Calculations on tetragonal Nb₂Mo₂AgCu₃ (#99) (+1.6% biaxial strain in the (001) plane) with revTPSS yield a density of states N(E) averaged over approximately E_F ± 0.2 eV of 0.767 states/eV per atom.
Calculations on rhombohedral GaIn₄AsSb₄ (#160) (+1% uniaxial strain along [0001]) with PBEsol yield an average volume per atom of 32 Å3/atom.
With HSE06, we obtain for cubic Fr₂AgCl₆ (#225) (at 6 GPa) a density of states N(E) averaged over approximately E_F ± 0.2 eV of 0.250 states/eV per atom.
Calculations on triclinic calcium disulfate (CaS₂O₇) (#2) with r2SCAN yield a theoretical bandgap energy of 6.4 eV.
Calculations on rhombohedral carbon diselenide (CSe₂) (#167) with HSE06+D3(BJ) yield a theoretical direct band gap of 3.025 eV.
With HSE06, we obtain for hexagonal Zr₃IrCoNiAl₃ (#189) a density of states N(E) averaged over approximately E_F ± 0.4 eV of 0.316 states/eV per atom.
With HSE06, we obtain for orthorhombic Pb₂Ga₂O₅ (#71) a theoretical bandgap energy of 2.9 eV.
Calculations on trigonal tungsten(VI) chloride (WCl₆) (#162) with GW (G0W0@HSE06) yield a theoretical direct band gap of 3.530 eV.
Calculations on tetragonal Au₃Pt₄Si (#123) (at 9 GPa) with PBEsol yield a theoretical bandgap energy of 0.0 eV.
Calculations on Ge2H12Ga2N2 (P21/c) with r²SCAN+rVV10 yield a density of 2.472 g/cm³, a mean nearest-neighbour distance of 1.373 Å, a length of lattice vector a of 4.765 Å, a unit-cell edge length b of 7.406 Å, a unit-cell parameter c of 13.01 Å and a lattice parameter β (conventional cell) of 108.1 °.
Calculations on tetragonal Ba₂HfTaO₆ (#123) with r2SCAN yield a density of states N(E) averaged over approximately E_F ± 0.2 eV of 0.244 states/eV per atom, a G_Hill of 99.68 GPa, a modulus of elasticity (Hill average) of 253.5 GPa, an elastic modulus C11 of 312.2 GPa, an elastic modulus C12 of 146.7 GPa and an elastic modulus C13 of 95.94 GPa.
With GLLB-SC, we obtain for trigonal MgPbZn₄Te₆ (#156) an orientationally averaged effective hole mass (harmonic average) of 0.398 m0.
Calculations on orthorhombic NbW₂Ge₂Si₄ (#42) (-0.75% uniaxial strain along [010]) with HSE06 yield a theoretical bandgap energy of 0.0 eV.
With PBEsol, we obtain for monoclinic TaNiSi₃ (#10) an E_form of -0.3 eV atom⁻¹.
Calculations on rhombohedral Sc₃Hf₂N₄ (#166) (+0.5% uniaxial strain along [0001]) with r2SCAN yield a density of states N(E) averaged over approximately E_F ± 0.2 eV of 0.315 states/eV per atom, an energy difference ΔE with respect to the unstrained lattice of 0.322 meV atom⁻¹ and a tension-positive uniaxial stress of 1.494 GPa.
With PBEsol+DMFT, we obtain for tetragonal VCuCd₂ (#123) a highest long-lived on-site d-electron moment in the paramagnetic (PM) phase of 3.608 Bohr magnetons and a maximum instantaneous local moment of a d shell of 3.788 Bohr magnetons.
With SevenNet-l3i5 (machine-learned potential), we obtain for tetragonal ZrCo₂Si₃ (#139) an elastic modulus C44 of 37.43 GPa, a VRH Poisson's ratio of 0.391, a longitudinal sound speed in the polycrystalline material of 6.130 km/s, a polycrystalline shear wave velocity of 2.595 km/s and a θ_D^el of 362.4 K.
With LDA, we obtain for Xe (P63/mmc) an incompressibility of 7 GPa. When it is measured, the bulk modulus is 4.3 GPa (hcp).
With HSE06, we obtain for orthorhombic uranium digermanide (UGe₂) (#65) (+4.5% biaxial strain in the (100) plane) a theoretical bandgap energy of 0.0 eV. In the lab, unstrained UGe2 (orthorhombic, Cmmm) shows a band gap of 0 eV (a metal, no gap).
Calculations on cubic Co₃Ni (#221) (at 8 GPa) with MEAM (force field) yield an average volume per atom of 11 Å3/atom.
With HSE06, we obtain for tetragonal Mg₂ZrNi₄Ge (#123) (on the lattice of Mg2ZrRh4Ge) a density of states N(E) averaged over approximately E_F ± 0.2 eV of 0.460 states/eV per atom.
With PET-OMat-S (machine-learned potential), we obtain for hexagonal Ni₈AgIn₃ (#187) an average volume per atom of 14 Å3/atom.
Calculations on rhombohedral MgAlInPbO₆ (#146) with PBEsol yield an average electron effective mass of 0.22 m0.
Calculations on orthorhombic KCO₂H (#63) (+2% biaxial strain in the (100) plane) with optPBE-vdW yield a theoretical direct band gap of 4.274 eV.